Computed values

Crystal	Space group	Theory	Remark	Energy of formation [eV per atom]	observed
Hf4Se4Te3S	P3m1	DFT (LDA)	doubtful: it includes the strain energy of another functional's geometry	-1.2	-
ferroelectric orthorhombic HfO2	-	DFT-PBE	-	-3.5	HfO2 (phase not stated): formation enthalpy -1118 kJ/mol (298 K)
BaCo2As2O8	R-3	DFT-PBE	-	-1.4	-
BaTiNi2Sb2 (barium titanium nickel antimonide)	R3m	DFT-PBE	doubtful: it includes the strain energy of another functional's geometry	-0.5	-